First-principles data

Calculations on tetragonal LaYScAlO6 (I-4) with PBEsol yield a LaYAl2O6–LaYSc2O6 mixing energy (I-42m endmembers as reference) of -2.204 meV atom⁻¹.
Calculations on the (001) surface of Zr3CN2 (Immm) (14.6 Å film) with PBEsol yield an average nearest-neighbor distance of 2.239 Å, a distance between the top and bottom atomic planes of the slab of 12.76 Å and a shortest interatomic distance of 2.166 Å.
With PBE+D3(BJ), we obtain for an isolated sheet of orthorhombic Sn3ZnO4 (Pmm2) (2-layer) a cleavage energy of 0.4 J/m².
With PBE+D3(BJ), we obtain for a Te dopant on a Br site (Te_Br) (next to 3 Pb) in trigonal Pb2SnBr2I4 (P3m1) (1 of 8 replaced) a substitution energy E_sub of 2.5 eV.
Calculations on tetragonal ThTc2Si2 (I4/mmm) (+1.6% biaxial strain in the (001) plane, indexed on the ordered cell) with AM05 yield an average DOS within approximately ±0.4 eV of the Fermi level of 0.862 states/eV per atom.
With vdW-DF, we obtain for orthorhombic TiVO4(010) surface (Cmmm) (13.0 Å slab) a magnetization M of 0.2 μB per atom.
With PBEsol, we obtain for tetragonal Ba3In2O6(101) surface (I4/mmm) (8.2 Å slab) a specific surface energy of 0.7 J/m².
When Ge3N4 (P63/m) is measured, a = 8.038, c = 3.074 Å (β). When Ge3N4 (phase not stated) is measured, the density is 5.25 g/cm³ (300 K). Calculations on phenacite-type Ge3N4 with PBE yield a lattice parameter a of 8.129 Å, a cell length c of 3.114 Å, a calculated density of 5.104 g/cm3, an average nearest-neighbor distance of 1.854 Å and a shortest interatomic distance of 1.852 Å.